- orthorhombic ZnGeO2 (space group Cmc2_1): GGA-PBE (remark: doubtful: it includes the strain energy of another functional's geometry) formation energy -1.1 eV per atom
- VBN2 (space group P-6m2): rVV10 (remark: not the ground state) magnetic moment 0.4 μB per atom
- orthorhombic NbTiV2Si4 (space group Pmmm): PET-MAD-S 1.6 (machine-learned potential) bulk modulus 146 GPa
- CuPt-ordered Ga2AsSb (space group R3m), -2% uniaxial strain parallel to [1-100]: GGA-PBE mean transverse strain 0.475 %